an N vacancy in a stack of orthorhombic Hf0.5Zr0.5O2 between TiN(111) electrodes, 3.5 Å inside the electrode from interface 1, at a site bonded to 6 Ti, 6.3×10¹³ per cm²
functional: r2SCAN
remark: one site in one model; the oxide holds a little charge at the Fermi level; only its sign was checked against measurements
electron injection barrier shift (positive = EWF increase): 0.02 eV

(2×1)-reconstructed Si<sub>0.5</sub>Ge<sub>0.5</sub>(100) surface with each dimer atom capped by a single hydrogen atom, reaction Si-H* + AlMe3 → Si-AlMe2* + CH4 (ligand exchange on a hydrogen-ended surface), surface cell area 1.22 nm²
functional: HSE06-D3(BJ)//r²SCAN+rVV10
remark: not checked against measurements; one random arrangement of the alloy
energy of adsorption before reaction, with negative values for bound states: -0.64 eV
reaction energy from separated reactants to separated products: -0.87 eV
ΔE<sub>rxn</sub> from the separated reactants to the adsorbed products, prior to desorption: -1.09 eV
E<sub>des</sub> of the gaseous product: 0.23 eV